{"compound": "CrLiTe2", "space_group": "P-3m1", "method": "PET-OMat-S (machine-learned potential)", "modulus of rigidity (Hill average) [GPa]": 34.59, "Young's modulus (Voigt–Reuss–Hill average) [GPa]": 81.64, "C11 [GPa]": 85.95, "C12 [GPa]": 21.96, "C13 [GPa]": 18.72, "C33 [GPa]": 92.29}
{"compound": "AlBi2Tl", "space_group": "P4/mmm", "method": "PET-OMAD-S (machine-learned potential)", "modulus of rigidity (Hill average) [GPa]": 12.36, "Young's modulus (Voigt–Reuss–Hill average) [GPa]": 34.27, "C11 [GPa]": 64.91, "C12 [GPa]": 49.07, "C13 [GPa]": 44.17, "C33 [GPa]": 52.64}
{"compound": "elemental silicon", "method": "PBEsol", "modulus of rigidity (Hill average) [GPa]": 61.62, "Young's modulus (Voigt–Reuss–Hill average) [GPa]": 151.6, "C11 [GPa]": 156.4, "C12 [GPa]": 62.37, "C44 [GPa]": 73.83, "observed": "shear modulus = 66.2 GPa, Young's modulus = 169 GPa (along cantilever length), C11 = 165.6 GPa (300 K), C12 = 63.93 GPa (diamond, 293 K), C44 = 80 GPa (cubic, single crystal, 298 K, adiabatic)"}
{"compound": "wurtzite cadmium(II) telluride", "space_group": "P63mc", "system": "input structure: wurtzite (B4)", "method": "LDA", "modulus of rigidity (Hill average) [GPa]": 14.78, "Young's modulus (Voigt–Reuss–Hill average) [GPa]": 40.05, "C11 [GPa]": 66.97, "C12 [GPa]": 38.43, "C13 [GPa]": 31.45, "observed": "CdTe (F-43m): shear modulus = 13.9 GPa (polycrystal); CdTe (zincblende, F-43m): Young's modulus = 37 GPa"}
{"compound": "LiRbS", "space_group": "P63/mmc", "method": "r2SCAN", "modulus of rigidity (Hill average) [GPa]": 19.55, "Young's modulus (Voigt–Reuss–Hill average) [GPa]": 47.46, "C11 [GPa]": 58.58, "C12 [GPa]": 15.07, "C13 [GPa]": 14.19}
{"compound": "zinc telluride", "method": "PBE+D3(BJ)", "modulus of rigidity (Hill average) [GPa]": 23.01, "Young's modulus (Voigt–Reuss–Hill average) [GPa]": 59.72, "C11 [GPa]": 68.53, "C12 [GPa]": 39.59, "C44 [GPa]": 31.40, "observed": "shear modulus = 23.5 GPa, Young's modulus = 64 GPa (zincblende, isotropic polycrystal average), C11 = 71 GPa (sphalerite, single crystal), C12 = 40.7 GPa (cubic), C44 = 31.2 GPa (cubic)"}
{"compound": "Fe2IrNi3Pd2", "space_group": "Pmm2", "method": "PET-OMat-S (machine-learned potential)", "modulus of rigidity (Hill average) [GPa]": 84.77, "Young's modulus (Voigt–Reuss–Hill average) [GPa]": 206.3}
{"compound": "In5N4As", "space_group": "R3m", "method": "PET-MAD-S 1.6 (machine-learned potential)", "modulus of rigidity (Hill average) [GPa]": 38.42, "Young's modulus (Voigt–Reuss–Hill average) [GPa]": 103.2, "C11 [GPa]": 167.3, "C12 [GPa]": 86.18, "C13 [GPa]": 69.01, "C33 [GPa]": 207.8}
{"compound": "diiridium phosphide", "space_group": "Fm-3m", "method": "PET-OMat-S (machine-learned potential)", "modulus of rigidity (Hill average) [GPa]": 78.05, "Young's modulus (Voigt–Reuss–Hill average) [GPa]": 213.7, "C11 [GPa]": 552.4, "C12 [GPa]": 131.8, "C44 [GPa]": 34.22, "Poisson's ratio (Hill)": 0.369}
{"compound": "GeO7Sc2Si", "space_group": "Cm", "method": "PBEsol", "modulus of rigidity (Hill average) [GPa]": 58.59, "Young's modulus (Voigt–Reuss–Hill average) [GPa]": 155.3, "Poisson's ratio (Hill)": 0.325, "longitudinal sound velocity vl (polycrystalline) [km s⁻¹]": 7.672, "polycrystalline shear wave velocity [km s⁻¹]": 3.908}
{"compound": "AsGaInN", "space_group": "P3m1", "method": "MACE-MPA-0 (machine-learned potential)", "modulus of rigidity (Hill average) [GPa]": 26.58, "Young's modulus (Voigt–Reuss–Hill average) [GPa]": 71.48, "C11 [GPa]": 106.4, "C12 [GPa]": 60.22, "C13 [GPa]": 55.03, "C33 [GPa]": 142.0}
{"compound": "B2CoMn", "space_group": "I-4m2", "method": "PET-OMat-S (machine-learned potential)", "modulus of rigidity (Hill average) [GPa]": 144.5, "Young's modulus (Voigt–Reuss–Hill average) [GPa]": 369.9, "C11 [GPa]": 386.3, "C12 [GPa]": 248.9, "C13 [GPa]": 178.9, "C33 [GPa]": 545.1}